{"formula": "otherwise H-saturated Si(110) surface", "case": "band of the Si-H stretch of SiH bonded to three Si (2 modes per cell) at the reacting site before the step Si2H5* → SiH* + SiH4(g) (at two bonded surface atoms (Si-Si2H5 and Si-H)), 1.3 nm² cell", "xc": "PBEsol", "mean internuclear distance r of the bonds taking part in the stretch [Å]": 1.508}
{"formula": "Q³ α-cristobalite SiO2(101) surface (4.9 SiOH nm⁻²)", "case": "band of the O-H stretch of weakly hydrogen-bonded OH bonded to Si (2 modes per cell) at the reacting site before the step O-H* + HfBr4 → O-HfBr3* + HBr, 1.6 nm² cell", "xc": "PBEsol", "mean internuclear distance r of the bonds taking part in the stretch [Å]": 0.985}